Task: estimate the rev-vdW-DF2 result for BeGeAs2 (space group R3m).
Answer: calculated band gap E_g 0.0 eV

Q: What does DFT (PBE) give for Mn₃Fe₃GaAs (space group P4̄m2, no. 115)?
A: The magnetic moment per atom is 1.5 μB/atom.

Q: What does PET-OMat-S+D3(BJ) (machine-learned potential) give for Bi2InSbSe6 (space group Cm)?
A: The bulk modulus B_0 is 37 GPa.

Q: What does r2SCAN meta-GGA give for Al replacing Ga in A15 Mo₃Ga (1 in 8)?
A: The ΔE_sub is -0.3 eV.

Task: estimate the PET-OMat-S (machine-learned potential) result for Cl replacing S (next to 1 Cd and 3 Hg) in CdHgS₂ (space group P3m1, no. 156) (1 in 18).
Answer: ΔE_sub -0.8 eV

Q: What does DFT (PBEsol) give for the (100) surface of In2Al3P4As (space group Imm2) (4.0 Å film)?
A: The γ_surf is 0.7 J m⁻².

Task: estimate the DFT (PBEsol) result for TaNbN2 (space group P-6m2).
Answer: softest optical mode frequency at q = 0 (negative if unstable) 149.8 cm^-1

Q: What does PET-MAD-S 1.6+D3(BJ) (machine-learned potential) give for Cs₂TiBrICl₄ (space group I4mm, no. 107)?
A: The bulk modulus B_0 is 15 GPa.